crystal & symmetry & case & method & result \\
\hline
TlVC₂ & R3m & (112̄0) surface, 5.2 Å film & PBE & average nearest-neighbour interatomic distance 1.963 angstrom; z_max − z_min of the slab's atomic positions 4.414 angstrom; shortest interatomic distance d_min 1.794 angstrom \\
Al₅P₂As₃ & I4̄m2 & (100) surface, 7.9 Å film & PBEsol & average nearest-neighbour interatomic distance 2.383 angstrom; z_max − z_min of the slab's atomic positions 6.736 angstrom; shortest interatomic distance d_min 2.336 angstrom \\
defect stannite zinc indium selenide & - & (101) surface, 15.3 Å film & r2SCAN & average nearest-neighbour interatomic distance 2.488 angstrom; z_max − z_min of the slab's atomic positions 14.54 angstrom; shortest interatomic distance d_min 2.389 angstrom \\
indium(III) phosphide & - & (110)-oriented film, about 8 Å thick, with Al for the outermost In & PBEsol & average nearest-neighbour interatomic distance 2.477 angstrom; distance between the outermost atomic planes 5.869 angstrom; separation between a replacement atom and the closest atom in the rest of the thin film 2.391 angstrom \\